Calculated properties

| Compound | Space group | Case | Functional | Remark | Result |
|---|---|---|---|---|---|
| cleavage of the Si–Ge bond by HF in water for the SiH2F-GeH3 cluster model of SiGe | - | 3 additional explicit water molecules, 1 M etchant, associative mechanism | ωB97M-V/SMD//B3LYP-D4 | this method missed its lab check | electronic energy of the entrance-channel complex relative to the separated-reactant asymptote -23.0 kJ mol⁻¹; electronic energy of the first transition state (Si–F bond formation with hydrogen transfer) with respect to the isolated reactants -20.2 kJ mol⁻¹; relative electronic energy of the first intermediate (adduct, separated reactants = 0) -29.2 kJ mol⁻¹; ΔE(TS2, Si–Ge cleavage) relative to separated reactants 21.6 kJ mol⁻¹; INT2 electronic energy relative to infinitely separated reactants (bond broken, new substituent on the central atom) 14.1 kJ mol⁻¹; E_rel of TS3 (2 H transfers, electronic energy, zero at isolated reactants) 25.1 kJ mol⁻¹ |
| interstitially P-doped Σ3 (111)[1-10] symmetric tilt GB in bcc W | - | one P per 0.17 nm² of grain boundary, 0 K tensile test along the boundary normal without Poisson contraction, 30-site bicrystal, smallest width 4.5 Å, boundary separation 14 Å, strain referenced to the pristine bicrystal length, tensile positive | DFT (r2SCAN) | not fully relaxed | normal traction at 13.5% strain 14.3 GPa; normal traction at 15% strain 13.4 GPa |
| one bismuth atom on an unsupported, defect-free monolayer of 1H-MoSe2 | - | - | r2SCAN+rVV10 | this method missed its lab check | maximum binding energy over all sites, relative to the free atom (positive = bound) 0.33 eV; relative energy of the permeation transition state (reference: isolated atom) 5.47 eV; lowest-energy-site energy with respect to bulk bismuth 2.22 eV; energy relative to bulk Bi at the transition state for passing through 8.01 eV |
| CHCHCH* → C2H2* + CH* on Si-terminated CoSi2(111) | - | - | rev-vdW-DF2 | this method missed its lab check | Ea from the adsorbed reactant 1.32 eV |
| Al(111) + 5.4 Cl nm⁻² (terrace) | - | etch step *AlCl + *Cl → AlCl2(g) (the Al is an adatom, and takes Cl from the terrace), A = 1.10 nm² per surface cell | r2SCAN+rVV10 | not checked against measurements; the open-shell product is less sure | energy to desorb the gaseous product 2.21 eV |
| SrZrO3 perovskite | - | single-domain P21/m film, (001) orientation, biaxial strain of -2%, a ≤ b in pseudocubic notation, fixed cell at 0 K | DFT-PBEsol | not checked against measurements | mean static relative permittivity 35.5; static k value in the film thickness direction 46.9; static dielectric constant ε0 in the a direction 27.9; total (electronic + ionic) dielectric constant along b 31.7; c-axis static dielectric constant 46.9 |
| elementary step cyclo[CH2CH2CH2CH2CH2CH2CH2CH2]* → cyclo[CH2CH2CH2CH2CH2CH2CH2CH]* + H* on the Ru(0001) surface | - | - | RPBE//rev-vdW-DF2 | the reactant is unbound in this method, so this means little | Ea from the adsorbed reactant 0.98 eV |
| Mo2CoB2 | Immm | - | DFT-PBEsol | not checked against measurements | ballistic conductance per unit area across the (111) plane 0.724 ×10¹⁵ S/m²; orientation-averaged ballistic conductance per unit area 0.708 ×10¹⁵ S/m² |
| Ir thermal ALD on Ir(211) with Ir(CH2CHCH2)(CO)3 as the precursor and H2O as the co-reactant | - | doses: 10 Pa for 2 s then 100 Pa for 10 s, with 5 s purges | a mean-field microkinetic model on RPBE//rev-vdW-DF2 (worse than guessing on published processes) | this model missed its lab check; every site acts as a step edge in the model; the precursor already loosens a ligand as it lands; the model has no sink for the precursor's carbon, so any that stays limits growth; no growth of Ir, with solid C favoured; that may be false, as this functional puts deposition too far uphill; a gap in growth may be false, as a full layer can jam in the model | net GPC (Ir, 200 °C) 0.12 atoms/nm² |
| one Hf atom on suspended single-layer 1H-MoSe2 containing one Mo vacancy | - | - | rev-vdW-DF2 on r2SCAN+rVV10 geometries | the same calculation in r2SCAN+rVV10 missed its lab check | maximum binding energy over all sites, relative to the free atom (positive = bound) 12.66 eV; relative energy of the permeation transition state (reference: isolated atom) -6.23 eV; lowest-energy-site energy with respect to an adatom on the pristine monolayer -10.55 eV; energy change from an adatom on the pristine sheet to the transition state for crossing the sheet -4.13 eV |
| bismuth-doped tetragonal ZrO2 (space group P42/nmc) with Bi on 18.8% of its cation sites and compensating vacancies on 4.69% of its O sites | - | zero external stress, random alloy modelled by one Zr26Bi6O61 SQS | hybrid DFT (HSE06) | not checked against measurements; the tetragonal cell is distorted, and is tetragonal only on average | computed VBM–CBM gap (counting any defect levels) 4.46 eV |
| unsupported (211) nanosheet comprising 5 cationic layers of antipolar Pbca-HfO2 | - | indexing cell: 10.0 × 5.2 × 5.0 Å, in-plane lattice: relaxed, reference area: as cut, surfaces: bare | r2SCAN+rVV10 | not checked against measurements | cation Bader charge averaged over cation layer 1 on both sides (layer 1 = outermost) 2.63 e; cation Bader charge averaged over cation layer 2 on both sides (layer 1 = outermost) 2.66 e; cation Bader charge averaged over cation layer 3 on both sides (layer 1 = outermost) 2.66 e |